Calculated properties

| Compound | Symmetry | Case | Theory | Remark | Result |
|---|---|---|---|---|---|
| Cs2Hg3Sn2 | I213 | - | DFT-r2SCAN | - | mass per unit volume 6.11 g/cm³; E_hull (compound itself excluded from the hull) 55 meV per atom; cohesive energy 1.56 eV per atom |
| Li4MgMnN4 | I-42m | - | r2SCANh | - | theoretical E_gap 0.64 eV |
| Cs4SnTe4 | P-43m | - | r2SCAN+rVV10 | - | atomic volume 49.0 Å^3/atom |
| Co2Fe2O10PV | C2 | - | r2SCAN+U | - | modulus of elasticity in shear 62 GPa; Young's modulus of elasticity 161 GPa |
| Ni5B3 | P-1 | - | DFT-r2SCAN | - | E_f -0.28 eV per atom |
| Ra4Bi2O9 | P-1 | (101) surface | DFT-r2SCAN | may be polar | surface energy σ 0.78 J m⁻² |
| CaPtW3O12 | R-3 | - | DFT-r2SCAN | - | mass per unit volume 5.11 g/cm³; E_hull (compound itself excluded from the hull) 100 meV per atom; cohesive energy 5.98 eV per atom |
| Ba2HfNbTe6 | P21/c | - | DFT-r2SCAN | - | E_f -1.24 eV per atom |
| LaGeP2 | P21/m | - | r2SCAN+rVV10 | - | mass per unit volume 5.06 g/cm³; E_hull (compound itself excluded from the hull) 142 meV per atom; cohesive energy 4.67 eV per atom; DOS at the Fermi level 0.35 per eV per atom |
| BeNa2O4Si | I-4 | - | DFT-r2SCAN | - | E_f -2.67 eV per atom |
| Ge4Te | Cmcm | - | r2SCAN+rVV10 | - | E_f 0.01 eV per atom |
| BFe2Mn | Pnma | (111) surface plane | DFT-PBEsol | - | surface energy σ 3.31 J m⁻² |
| Ir2Li6O7 | C2/m | - | DFT-HSE06 | - | theoretical E_gap 2.28 eV |
| Cr4LiNiS8 | F-43m | - | DFT-r2SCAN | - | modulus of elasticity in shear 38 GPa; Young's modulus of elasticity 98 GPa |
| Zn2SnSb2Te | P3m1 | - | r2SCAN+rVV10 | - | B_0 49 GPa |
| ZnIn2SnO6 | Pcca | - | r2SCAN+rVV10 | - | E_f -1.85 eV per atom |